According to rev-vdW-DF2 on r2SCAN+rVV10 geometries, one CO2 molecule in hydrogenated amorphous silicon carbon nitride (SiCN:H) with 39 at.% H (model composition Si₃₆N₂₂C₂₈H₅₄) (at the bottleneck in one periodic cell, closest contact 2.02 Å between C of the gas and H of the glass, opening centred 1.9 Å from the nearest atom of the undisturbed structure) (remark: not checked against measurements; the glass is a bond-switching model; for the intact gas, which may also react with the glass) has an activation energy of permeability (peak of the lowest-barrier path across the glass, gas-phase reference) of 0.30 eV and a migration barrier from the lowest-energy site to the highest saddle point on the most favorable path through the glass of 0.60 eV. According to PBE0-D3(BJ) on r2SCAN+rVV10 geometries, one He atom in SiO₂ (amorphous, low density) (at one supercell's bottleneck, ringed by 9 Si and 9 O atoms and centred 2.86 Å from the nearest atom of the empty host, with a closest He–O contact of 2.88 Å) (remark: not checked against measurements; the glass is a bond-switching model) has an activation energy of permeability (peak of the lowest-barrier path across the glass, gas-phase reference) of -0.02 eV and a migration barrier from the lowest-energy site to the highest saddle point on the most favorable path through the glass of 0.03 eV. According to r2SCAN+rVV10, one NO molecule in hydrogenated amorphous silicon, with 10% H (modelled as H12Si108) (at one cell's bottleneck, centred 1.35 Å from the nearest atom of the undisturbed glass, closest contact O to H 2.09 Å) (remark: not checked against measurements; a learned potential made the glass; the search can miss sites where the gas takes an electron or reacts; for the intact gas, which may also react with the glass; the gas reacts beyond the saddle) has an activation energy of permeability (peak of the lowest-barrier path across the glass, gas-phase reference) of 1.20 eV, a migration barrier from the lowest-energy site to the highest saddle point on the most favorable path through the glass of 1.33 eV and a permeation-barrier zero-point correction ΔE_ZPE of 0.03 eV. According to rev-vdW-DF2 on r2SCAN+rVV10 geometries, one He atom in Si₂₈B₆P₄O₇₅ glass (a borophosphosilicate with Si, B and P in the atomic proportions 14:3:2) (remark: not checked against measurements; the glass is a bond-switching model) has a permeation energy barrier ΔE_perm (top of the easiest pathway through the glass, with the free gas as zero), median value for 5 cells of 0.21 eV and a median diffusion barrier over 5 cells (highest point on the lowest-barrier path through the glass, relative to the lowest-energy site) of 0.26 eV.